Calculated properties

Compound & Case & Theory & Remark & Result \\
\hline
Si-N bond cleavage in Si(NH$_2$)(OH)$_2$-NH$_2$ (silicon nitride cluster model) by HO$_2$⁻ in water, O-O bond of HO$_2$⁻ retained & 3 further explicit waters, etchant at 1 mol/L, associative path & ωB97M-V/SMD//B3LYP-D4 & this method missed its lab check; ωB97M-V's Si-N barriers are far below those from measured etch rates & effective activation Gibbs energy at 25 °C (maximum rise above the lowest preceding minimum, reactants included) 32.9 kJ mol⁻¹; lg(k/s⁻¹) per bond from Eyring theory at 25 °C and c(etchant) = 1 mol/L 7.0; log10 k$_{Eyring}$ (second order, per bond, k in L mol⁻¹ s⁻¹, dilute limit, 25 °C) 7.0 \\
aqueous Si-N scission with OH⁻ as the etching species (Si(OH)$_3$-N(CH$_3$)SiH$_3$ cluster for SiCN) & 3 further explicit waters, etchant at 1 mol/L, associative path & PBE0-D3(BJ)/SMD//B3LYP-D4 & this method missed its lab check; ωB97M-V's Si-N barriers are far below those from measured etch rates & effective activation Gibbs energy at 25 °C (maximum rise above the lowest preceding minimum, reactants included) 68.3 kJ mol⁻¹; lg(k/s⁻¹) per bond from Eyring theory at 25 °C and c(etchant) = 1 mol/L 0.8 \\
the aqueous cleavage of the Si-Ge bond of Si(OH)3-GeH3 (a cluster model of SiGe) by water (helped by NH3) & 3 further explicit waters, etchant at 1 mol/L, an alternative to the lowest path found, associative path & PBE0-D3(BJ)/SMD//B3LYP-D4 & this method missed its lab check; ωB97M-V's barriers for Ge and SiGe are far above those from measured etch rates & effective activation Gibbs energy at 25 °C (maximum rise above the lowest preceding minimum, reactants included) 59.2 kJ mol⁻¹ \\
reaction Si(OH)$_3$-OH + F⁻ (Si–O cleavage, aq) & 4 further explicit waters, etchant at 1 mol/L, associative path & ωB97M-V/SMD//B3LYP-D4 & this method missed its lab check & effective activation Gibbs energy at 25 °C (maximum rise above the lowest preceding minimum, reactants included) 70.9 kJ mol⁻¹; lg(k/s⁻¹) per bond from Eyring theory at 25 °C and c(etchant) = 1 mol/L 0.4; log10 k$_{Eyring}$ (second order, per bond, k in L mol⁻¹ s⁻¹, dilute limit, 25 °C) 0.4 \\
the aqueous cleavage of the Si-Si bond of Si(SiH3)(OH)2-SiH3 (a cluster model of silicon) by HF & 4 further explicit waters, etchant at 1 mol/L, associative path & LC-ωPBE-D3(BJ)/SMD//B3LYP-D4 & this method missed its lab check & effective activation Gibbs energy at 25 °C (maximum rise above the lowest preceding minimum, reactants included) 90.0 kJ mol⁻¹; lg(k/s⁻¹) per bond from Eyring theory at 25 °C and c(etchant) = 1 mol/L -3.0 \\
the aqueous cleavage of the Si-O bond of Si(CH3)2-O in the ring Si(CH3)2O(SiH2O) (a cluster model of a low-k organosilicate) by acid hydrolysis with H3O⁺ & 3 further explicit waters, etchant at 1 mol/L, an alternative to the lowest path found, direct path with no adduct & ωB97M-V/SMD//B3LYP-D4 & this method missed its lab check; probably too high, as the hydronium must stay beside the bond & effective activation Gibbs energy at 25 °C (maximum rise above the lowest preceding minimum, reactants included) 55.5 kJ mol⁻¹ \\
splitting of the silicon model compound SiH$_2$(SiH$_3$)-SiH$_3$ at the Si-Si bond by HF in water & 2 further explicit waters, etchant at 1 mol/L, associative path & r²SCAN-D4/SMD//B3LYP-D4 & this method missed its lab check & effective activation Gibbs energy at 25 °C (maximum rise above the lowest preceding minimum, reactants included) 115.5 kJ mol⁻¹; lg(k/s⁻¹) per bond from Eyring theory at 25 °C and c(etchant) = 1 mol/L -7.4 \\
F⁻-induced Zr–O bond scission in the ZrO$_2$ model cluster Zr(OH)$_3$-OZr(OH)$_3$ in water & no further explicit waters, etchant at 1 mol/L, an alternative to the lowest path found, a path on which the metal first binds the new group & PBE0-D3(BJ)/SMD//B3LYP-D4 & this method missed its lab check; the metal has fewer neighbors than in many solids, so may react far more easily than its film; the metal may hold too few waters; with so few waters the barrier may be far off; ωB97M-V's barriers on metals are below measured ones; forms with a further bridge, which can be much lower, were left out & effective activation Gibbs energy at 25 °C (maximum rise above the lowest preceding minimum, reactants included) 86.9 kJ mol⁻¹ \\
oxidative attack of aqueous HO$_2$⁻ on the Ge–Si bond of the GeHF$_2$–SiH$_3$ cluster model of SiGe & 3 further explicit waters, etchant at 1 mol/L, multistep oxidation & ωB97M-V/C-PCM//B3LYP-D4 & this method missed its lab check; counts from a minimum that may not be reached; ωB97M-V's barriers for Ge and SiGe are far above those from measured etch rates & largest free energy barrier at 25 °C measured from the reactants or any preceding on- or off-pathway minimum 67.1 kJ mol⁻¹; lg(k/s⁻¹) per bond from Eyring theory at 25 °C and c(etchant) = 1 mol/L 1.0 \\
hydrolysis of the silicon-oxygen (Si-O) bond of the SiO$_2$ model cluster SiF$_3$-OSiH$_3$ in water, promoted by ethanoic acid & 3 further explicit waters, etchant at 1 mol/L, an alternative to the lowest path found, associative path & LC-ωPBE-D3(BJ)/SMD//B3LYP-D4 & this method missed its lab check; rough, as a constrained structure stands in for a saddle & effective activation Gibbs energy at 25 °C (maximum rise above the lowest preceding minimum, reactants included) 31.9 kJ mol⁻¹ \\
aqueous cleavage of the Ge-Si bond of Ge(OH)-Si at a corner of a ten-atom cage cut from silicon and capped with H, as on a (111) face, with Si elsewhere (a cluster model of SiGe) by water & 3 further explicit waters, in pure water, direct path with no adduct & PBE0-D3(BJ)/SMD//B3LYP-D4 & this method missed its lab check; ωB97M-V's barriers for Ge and SiGe are far above those from measured etch rates & effective activation Gibbs energy at 25 °C (maximum rise above the lowest preceding minimum, reactants included) 147.1 kJ mol⁻¹; lg(k/s⁻¹) per bond from Eyring theory in pure H2O at 25 °C -13.0 \\
hydrolysis of SiF$_3$–OSi(OSiH$_3$)$_3$ (a cluster mimicking SiO$_2$) at the Si–O bond promoted by H$_3$PO$_4$(aq) & 3 further explicit waters, etchant at 1 mol/L, associative path & LC-ωPBE-D3(BJ)/SMD//B3LYP-D4 & this method missed its lab check & effective activation Gibbs energy at 25 °C (maximum rise above the lowest preceding minimum, reactants included) 34.0 kJ mol⁻¹; lg(k/s⁻¹) per bond from Eyring theory at 25 °C and c(etchant) = 1 mol/L 6.8 \\